Calculated properties

Tl3CaCu2F9 [C2] was studied in r2SCAN+U, where its average Bader volume of Tl equals 26.0 Å³, its average Bader volume of Ca equals 11.2 Å³, its average Bader volume of Cu equals 8.9 Å³ and its average Bader volume of F equals 13.5 Å³.
C20H12CuN2O4 [C2/c] was studied in r2SCAN+rVV10, where its H–C nearest-neighbor distance equals 1.08 Å, its C–O nearest-neighbor distance equals 1.24 Å, its N–C nearest-neighbor distance equals 1.33 Å, its shortest C–C bond length equals 1.36 Å and its Cu–O nearest-neighbor distance equals 1.93 Å.